Computed values

Si, nearest-neighbor N_i–Bi_Si pair, charge +1, spin 1/2, about Cs symmetry, nucleus: Bi with 4 Si at 2.64 to 2.77 Å, part of the defect, 3.38 Å from the atom with the most spin; HSE (remark: sensitive to the k-mesh; the isotropic part lacks core polarization); Fermi contact hyperfine coupling of ²⁰⁹Bi 3542 MHz; anisotropic ²⁰⁹Bi hyperfine constant b (A∥ = a + 2b) 65.7 MHz